Q: What does r2SCANh give for alpha-germanium monotelluride?
A: The magnetic moment is 0.00 μB per atom.

Q: What does r2SCAN+rVV10 give for PCl2F (space group Pnma)?
A: The shear modulus is 4 GPa and the Young's modulus is 10 GPa.